rearranged form of amorphous InGaZnO4 with OH, recoil ejection of In from the surface, kick along the outward normal to the In atom, which has 6 In-O bonds to the surface and lies 2.19 Å below the highest atom, 1.16 nm² cell at 0 K; r2SCAN molecular dynamics (remark: not checked against measurements; may be off, as the trajectory didn't conserve energy well; a learned potential made the glass); estimated outward kinetic energy of the ejected In(OH)3 after a recoil of 10.3 eV 0.18 eV
bare a-Al2O3 slab, reaction Al(acnac)* + Hacnac(g) → Al(acnac)2* + H* (on O) (acnac = 4-iminopent-2-en-2-olate) at a top Al atom (originally bonded to 3 O), 1.11 nm² cell; ωB97M-V//r2SCAN+rVV10 (remark: not checked against measurements; a state may be metastable; crowded by its periodic images; one patch of a glass that a learned potential made); reaction energy of the ligand's uptake -2.01 eV
4H-SiC(000-1), with one H on each top C atom, etch step (*Si)3CH + OH(g) → (*Si)3C• + H2O(g) (OH• taking H), 0.98 nm² cell; HSE06-D3(BJ)//r2SCAN+rVV10 with a CCSD(T) cluster correction (remark: this method missed its lab check on barriers; no saddle was found; on the hexagonally stacked one of this polytype's two terraces; semilocal DFT tends to lower or remove radicals' barriers); max_(i<j) (Ej − Ei) along the reaction path, including desorption 0.27 eV
clean (101)-oriented anatase-type TiO2 surface, Hf atom (bonded to 4 Cl, and to 3 O of the surface) of intact adsorbed HfCl4, coverage 0.86 per nm²; HSE06 ΔSCF on r2SCAN+rVV10 geometries (remark: its lab check passed, but had no case like this; its calibration, in a metal, may not carry over; less sure for a transition metal in a compound); Hf 4f7/2 BE (vs. E_vac of the adsorbate-free surface, one-point calibration to experiment) 22.48 eV
titanium-doped o-Hf0.75Zr0.25O2 (Pbcn), dopant content 6.25% of cation sites, stress-free, one quasi-random Hf23Zr7Ti2O64 cell; r2SCAN (remark: not checked against measurements); shortest axis of the pseudocubic unit cell 4.903 Å; bpc (apc ≤ bpc ≤ cpc) 5.202 Å; largest of the three pseudocubic cell lengths 5.719 Å
Cl loss from adsorbed CoCl2 to give CoCl* and Cl* on the Al/Co termination of CoAl(110) after preadsorption of 5.5 C2H5/nm², 0.91 nm² cell; optB88-vdW//rev-vdW-DF2 (remark: this method puts whole depositions too far uphill; the layer rearranges into a higher form than its reference, and a lower one may exist; the program warned about an electronic state; the search may have missed a lower arrangement of the layer); surface reaction energy ΔE, each adsorbate in its own cell -1.08 eV
bare TiN (100) substrate, surface Ti atom (bonded to 5 N, and to N of the adsorbate; 0.1 Å below the adsorbate-free surface's top heavy atom) beside intact adsorbed SiH3(NMe2), coverage 0.86 per nm²; PBEsol ΔSCF on r2SCAN+rVV10 geometries (remark: its lab check passed, but had no case like this); Ti 2p3/2 binding energy shift relative to the substrate peak 0.01 eV
Si(111):F with one F on every top-layer Si atom, plus 5.2 adsorbed F per nm², 1.15 nm² cell; HSE06//r2SCAN+rVV10 (remark: a rebuilt layer, which a real surface needn't reach; r2SCAN+rVV10 missed its lab check on level shifts); shift of the vacuum level from the unmodified surface, relative to the potential deep in the slab -0.23 eV
amorphous In-Ga oxide (In:Ga = 1:1), O atom (bonded to 1 In and 2 Ga at 1.84 to 2.11 Å), defect-free, quenched sample 7; HSE06 on r2SCAN geometries (remark: such values missed their lab check; a learned potential made the glass); C_Q(¹⁷O) 6.20 MHz
HfSiO4 in I41/amd, N on O's site next to P on Si's site, charge 0, Cs symmetry, local vibrational mode: the highest of 2, mainly a stretch of P-N; r2SCAN (remark: its lab check passed, but had no case like this); isotopic shift in harmonic frequency on replacing the defect's ¹⁴N with ¹⁵N -26.1 cm⁻¹
bixbyite In2O3, point defect Tc_In, on the In site with 6 O neighbours at a mean 2.18 Å, net spin 2 μB at charge +2 and 3 μB at charge +1, in a metastable form at charge +2; HISS (remark: such values missed their lab check); lattice relaxation energy in charge state +2, starting from the relaxed structure of charge state +1 0.99 eV; S (q = +2, from the q = +1 geometry) 19; effective phonon energy ħΩ in charge state +2, along the +2/+1 configuration coordinate 48 meV; lattice relaxation energy in charge state +1, starting from the relaxed structure of charge state +2 1.06 eV; S (q = +1, from the q = +2 geometry) 21; effective phonon energy ħΩ in charge state +1, along the +2/+1 configuration coordinate 47 meV
step HfI4* + SiCl3* → HfI3* + SiCl3I* on the Si-terminated (210) facet of HfSi (axes b < c < a); harmonic transition-state theory on rev-vdW-DF2 (remark: this method missed its lab check on barriers; close to its periodic image, so may depend on the cell's size; the barrier may be too low, as DFT didn't follow the whole path; a much lower path may exist); log10 of the forward rate constant in s⁻¹ at 200 °C, per site at unit coverages -5.5; log10 of the forward rate constant in s⁻¹ at 300 °C, per site at unit coverages -2.3; log10 of the forward rate constant in s⁻¹ at 400 °C, per site at unit coverages -0.1
surface step AlH(CH3)2* + Ti(CH3)Cl3* → AlH(CH3)2Cl* + Ti(CH3)Cl2* on the aluminum-terminated (110) face of Al3Ti; rev-vdW-DF2 (remark: this method puts whole depositions too far uphill); surface reaction energy ΔE, each adsorbate in its own cell 0.28 eV
2H-CdSe (P6₃mc) with Al substituting for 1.39% of the Cd, 2.4×10²⁰ cm⁻³, periodic array of neutral dopants, at the undoped r2SCAN+rVV10 lattice, no spin-orbit coupling; r2SCAN (remark: not checked against measurements); band velocity at the Fermi surface normalized to the undoped band's (corrected for the dopant array's band folding) 1; unfolded-band spectral weight at kF 98 %; proportion of the band's wavefunction weight on Al sites at E = EF 0.6 %; Fermi-surface band character from the original atom on the dopant site, before substitution 0.7 %
one additional S atom incorporated in an amorphous Ru50Ta50 matrix, in one cell, at the most stable site, with nearby atoms Ru 2.33, Ru 2.39, Ta 2.44, Ta 2.46, Ta 2.48, Ru 2.50, Ta 2.76, Ru 2.82 Å away; r2SCAN (remark: a learned potential made the glass); QTAIM charge on S -1.12 e; approximate partial atomic volume of sulfur 12.1 Å³; maximum host-atom displacement d_max (found for tantalum) 1.03 Å
F-43m phase of GaP with Ge-for-P substitution at 6.25% of the P positions (doping level 1.5×10²¹ cm⁻³), periodic array of neutral dopants, at the undoped r2SCAN lattice, no spin-orbit coupling; TASK on r2SCAN geometries (remark: the same calculation in HSE06 missed its lab check); calculated carrier-induced bandgap shift at matched hole density (undoped host, uniform neutralising background) 0.047 eV; optical effective mass for the same hole doping modelled by a uniform neutralising background instead of dopants 0.465 m_e; unscreened plasma energy of the undoped host at the same hole concentration with a jellium background 2.14 eV
amorphous multicomponent oxide with In, Ga and Zn cations in a mole ratio of 3:1:2, In atom (bonded to 6 O; 3.90 Å from the defect) at an O vacancy (charge +2; the missing O was bonded to 2 In and 1 Zn; nearest metals Zn at 2.2 Å, In at 2.3 Å, In at 2.4 Å, Zn at 2.7 Å and In at 3.0 Å); HSE06 on r2SCAN geometries (remark: such values missed their lab check, which had only other elements; a learned potential made the glass; includes a lasting rearrangement of the glass); C_Q (e²qQ/h) of ¹¹⁵In -118 MHz
non-crystalline In-Ga oxide of metal composition In:Ga = 1:2, O atom (bonded to 3 Ga; 3.25 Å from the defect) at an O vacancy (charge +2; the missing O was bonded to 3 Ga; nearest metals Ga at 2.2 Å, Ga at 2.6 Å, Ga at 2.6 Å, Ga at 3.1 Å and Ga at 3.2 Å); r2SCAN (remark: not checked against measurements; a learned potential made the glass; includes a lasting rearrangement of the glass; without the cell's charged background, about 0.2 eV higher per unit of positive charge; with the core hole its sign may differ); initial-state O 1s core-level shift (CLS) from the mean O binding energy in the defect-free film 0.07 eV; change in the atom's initial-state O 1s binding energy on introducing the defect 0.04 eV
otherwise H-terminated Ge(001)-(2×1), reaction Ge2H6(g) → Ge2H5* + H* (dissociative adsorption; Ge2H5 goes to the Ge atom and H to the Sn atom) at the two atoms of one dimer (bare Ge and bare Sn), 2.56 nm² cell; RPBE//r2SCAN+rVV10 (remark: not checked against measurements); ΔE_ads before reaction (negative if bound) 0.26 eV; reaction energy ΔE, separated reactants → product -0.61 eV
bare NiAl(110), ordered monolayer of the thiol C12H10S (R-SH → RS* + ½ H2, R = biphenyl-4-yl); rev-vdW-DF2 (remark: this kind of calculation missed its lab check); coverage Γ with the lowest energy per adsorbed molecule (3.46 or 4.33) 4.33 molecules/nm²
rutile SnO2 in P42/mnm, #136, point defect Pd_Sn, net spin 1 μB at charge +1 and 0 μB at charge 0; HSE06 (remark: such barriers missed their lab check, and real ones can be far lower); classical barrier for electron capture at charge state +1 (configuration-coordinate diagram) 0.63 eV; Marcus activation energy for electron capture by the defect in charge state +1 0.97 eV; classical activation energy for hole capture at charge 0, from the CC diagram 0.10 eV; Marcus hole-capture barrier, q = 0 0.10 eV
c-BN, point defect Al_i, charge +1, no free-carrier scattering, 1e20 defects/cm³, 300 K, relaxation-time approximation; HSE06 (partly with r2SCAN force constants) + T-matrix and Boltzmann transport (remark: the same calculation in r2SCAN missed its lab check on dopants that give free carriers; the defect's scattering is probably a little low; from a small supercell, whose images affect the defect strongly); 50% accumulation frequency of the lattice thermal conductivity 8.0 THz; phonon MFP Λ at κ_cum/κL = 50% 82 nm
OH-terminated α-cristobalite SiO2(101) with 4.9 single Si-OH groups per nm², band of the O-H stretch of hydrogen-bonded OH bonded to Si (the higher in wavenumber of 2 such; one mode per cell) at the reacting site after the step O-SiMe3* + SiH(NMe2)3 → O-SiH(NMe2)2* + SiMe3(NMe2) (earlier: SiMe3(NMe2) binds at O-H and loses NMe2 as HNMe2), 1.6 nm² cell; PBEsol (remark: the product may have lower forms); average bond length for the stretching mode 0.999 Å
beta-Ga2O3 in C2/m, Si on Ga's site next to Ti on Ga's site, charge +1, at a 4-fold site of Ga and a 6-fold site of Ga, Cs symmetry, local vibrational mode: the 2nd highest of 4, mainly a stretch of O-Si; r2SCAN; normalized kinetic energy distribution (KED) weight in the mode for a neighboring O atom 1.65 Å away from the defect's Si 0.42; fraction of the mode's kinetic energy localized on the defect's Si atom 0.37; normalized kinetic energy distribution (KED) weight in the mode for a neighboring O atom 1.66 Å away from the defect's Si 0.08
a-Si3N4 with F and NH (rearranged) plus 0.9 adsorbed HF per nm², 1.16 nm² cell; r2SCAN+rVV10 (remark: a rebuilt layer, which a real surface needn't reach; from a provisional projection; one patch of a glass that a learned potential made); ICOHP_avg,before of retained Si–N back bonds for surface Si that ends up bonded to 1 added F -7.52 eV; avg. ICOHP (Si–N back bonds, intact), after modification, surface Si bound to 1 added F -8.15 eV
TiN(111)/Hf0.5Zr0.5O2/TiN(111) heterostructure with an orthorhombic Hf0.5Zr0.5O2 layer, added O atom (bonded to 3 Ti at 2.20 to 2.27 Å and 2 Zr at 2.23 to 2.34 Å; 1.4 Å outside the electrode's outer plane that the polarization points towards) at interstitial O (1.4 Å outside the electrode's outer plane that the polarization points towards) in a stack; PBEsol ΔSCF on r2SCAN geometries (remark: atoms' shifts narrowly missed their lab check; one small model of the interface; the stack's own moments are left out; the oxide's binding energies are probably too high); Fermi-level-referenced O 1s binding energy (calibrated with one measured line) 531.48 eV
Mg at the Σ19 (331)[1-10] symmetric tilt grain boundary in fcc Cu, substituting for Cu 2.3 Å from the boundary plane, one solute atom per 1.11 nm²; r2SCAN (remark: this method missed its lab check); solute segregation energy, referenced to a substitutional site in bulk Cu (negative values favour segregation) -0.35 eV
2H-MoTe2 in P63/mmc, Zn on Mo's site, with the pure elements as reservoirs; r2SCAN+rVV10 with HSE06 band edges (remark: not converged with the cell's size; not checked against measurements); defect formation energy with EF halfway between the VBM and CBM 3.02 eV; defect charge state q (EF at midgap) 0.00 e
R3m InGaZnO4 with Ge substituted for 4% of the In atoms (4.9×10²⁰ cm⁻³), crystal with Ga and Zn in separate layers, periodic array of neutral dopants, at the undoped r2SCAN lattice, no spin-orbit coupling; r2SCAN (remark: not checked against measurements); number of free electrons per dopant atom 1
TiSi2O6 (amorphous), one triplet O2 molecule, at one cell's lowest site, centred 3.11 Å from the nearest atom of the undisturbed glass, closest contact O to O 3.11 Å, at rest; r2SCAN+rVV10 (remark: a learned potential made the glass; the search can miss sites where the gas takes an electron or reacts); total Bader charge of the molecule -0.01 e; on-molecule spin as a fraction of the free-molecule spin (S/S_free) 0.99; length of the intramolecular bond (r_intra) 1.224 Å; largest single-atom displacement of the glass network 0.02 Å; energy cost of deforming the glass 0.00 eV
Ta2N in P-3m1; r2SCAN (remark: not checked against measurements); area-normalized bulk ballistic conductance G_bal/A along [11-20] at room temperature 0.703 ×10¹⁵ S/m²
α-Ge, point defect F_i, at the measured lattice, charge -1, Td symmetry; PBEsol (remark: the cell may be too small; may depend on the cell's size and k-points); average distance between the defect F atom and 4 neighboring Ge atoms 2.417 Å